Q: What does r2SCAN with HSE06 band edges give for the Yb3Si5/InP(001) metal-semiconductor junction (remark: this method failed a lab check: a barrier's change between two contacts on one III–V crystal; this method failed a lab check: a barrier's change between two nitrides or other such compounds on Si or Ge)?
A: The n-type SBH is 0.322 eV and the p-type SBH is 1.01 eV.

Task: estimate the r2SCAN with HSE06 band edges result for the C49-TiSi2/Ge(110) metal-semiconductor junction.
Answer: n-type SBH 0.556 eV and p-type SBH 0.0967 eV

Q: What does r2SCAN+rVV10 with HSE06 band edges give for Pmmn Cu3Al(001) on P63/mmc WSe2(0001) (remark: this method failed a lab check: a barrier's change between two metals on one substrate)?
A: The n-type SBH is 0.637 eV and the p-type SBH is 0.778 eV.

Task: estimate the r2SCAN+rVV10 with HSE06 band edges result for hexagonal WB2(0001) on a monoclinic LuNbO4(110) substrate (remark: this method failed a lab check: a barrier's change between two metals on one substrate).
Answer: n-type SBH 1.21 eV and p-type SBH 3.99 eV

Q: What does r2SCAN+rVV10 with HSE06 band edges give for Al(111) on LiCl(001) (rock salt structure)?
A: The n-type SBH is 3.77 eV.

Task: estimate the r2SCAN+rVV10 with HSE06 band edges result for single-layer PdS2 in contact with W(111) (remark: the sheet didn't stay whole; this method failed a lab check: a barrier's change between two contacts, against spectra).
Answer: n-type SBH 1.19 eV and p-type SBH 1.05 eV

Task: estimate the r2SCAN+rVV10 with HSE06 band edges result for hexagonal NbN(10-12) on a wurtz-stannite AgCd2GaS4(100) substrate (remark: this method failed a lab check: a barrier's change between two metals on one substrate).
Answer: n-type SBH 0.399 eV and p-type SBH 1.83 eV

Task: estimate the r2SCAN+rVV10 with HSE06 band edges result for β-Mo2N(001) on a rock-salt MgO(100) substrate (remark: this method failed a lab check: a barrier's change between two metals on one substrate).
Answer: n-type SBH 1.81 eV and p-type SBH 4.88 eV

Q: What does r2SCAN+rVV10 with HSE06 band edges give for fcc Ag(111) on a columbite CaNb2O6(010) substrate, coincidence cell 2 (remark: this method failed a lab check: a barrier's change between two metals on one substrate)?
A: The n-type SBH is 1.09 eV and the p-type SBH is 4.19 eV.

Task: estimate the r2SCAN+rVV10 with HSE06 band edges result for hexagonal Zr(0001) on a rhombohedral NaRhO2(0001) substrate (remark: this method failed a lab check: a barrier's change between two metals on one substrate).
Answer: n-type SBH 2.08 eV and p-type SBH 1.17 eV

Q: What does r2SCAN+rVV10 with HSE06 band edges give for I4/m Ti5Te4(110) on P-421m BaSe3(001) (remark: this method failed a lab check: a barrier's change between two metals on one substrate)?
A: The n-type SBH is 0.420 eV and the p-type SBH is 1.44 eV.

Q: What does r2SCAN+rVV10 with HSE06 band edges give for bcc Ta(111) on an orthorhombic V2MoO8(010) substrate (remark: this method failed a lab check: a barrier's change between two metals on one substrate)?
A: The n-type SBH is -0.0981 eV and the p-type SBH is 2.05 eV.

Task: estimate the r2SCAN+rVV10 with HSE06 band edges result for cubic RuAl(110) on a spinel Mg2GeO4(110) substrate (remark: this method failed a lab check: a barrier's change between two metals on one substrate).
Answer: n-type SBH 1.48 eV and p-type SBH 3.77 eV

Task: estimate the r2SCAN+rVV10 with HSE06 band edges result for cubic AuZn(110) on a tetragonal CaO2(001) substrate (remark: this method failed a lab check: a barrier's change between two metals on one substrate).
Answer: n-type SBH 2.70 eV and p-type SBH 2.41 eV

Task: estimate the r2SCAN+rVV10 with HSE06 band edges result for I4/mcm Hf2Si(211) on F-43m BP(110) (remark: this method failed a lab check: a barrier's change between two metals on one substrate).
Answer: n-type SBH 1.20 eV and p-type SBH 0.746 eV

Q: What does r2SCAN+rVV10 with HSE06 band edges give for tetragonal TiAl(101) on a hexagonal MoS2(0001) substrate (remark: this method failed a lab check: a barrier's change between two metals on one substrate)?
A: The n-type SBH is 0.611 eV and the p-type SBH is 0.835 eV.